Computed values

[r2SCAN] barium lanthanum silicide BaLa2Si6 in P6/mmm, no. 191: C_abs/V of a small sphere in water (400–700 nm) = 21 μm²/μm³, C_abs/V of a small sphere in water (700–1350 nm) = 4.7 μm²/μm³
[r2SCAN] Sr3In2Sn2 in Immm: indium 5s occupation number per atom = 1.2, occupied In 5s band center relative to the Fermi level = -6.05 eV, indium 5p occupation number per atom = 2.6, occupied In 5p band center relative to the Fermi level = -2.43 eV, tin 5s occupation number per atom = 1.5, occupied Sn 5s band center relative to the Fermi level = -7.27 eV
[r2SCAN+rVV10] SrGeF4 in P4/nmm, no. 129: average net Bader charge per Sr atom = 1.74 e, average net Bader charge per Ge atom = 1.51 e, average net Bader charge per F atom = -0.81 e
[r2SCAN] Ti3Ni2Ir2 intermetallic in C2/m, no. 12: ħω_p = 2.90 eV, root-mean-square Fermi velocity = 2.60 ×10⁵ m/s, ρ·λ = 16.4 ×10⁻¹⁶ Ω m², plasma frequency along the direction where it is lowest = 2.78 eV, highest plasma frequency ω_p in any direction = 3.02 eV, ρλ product along the best axis = 15.1 ×10⁻¹⁶ Ω m²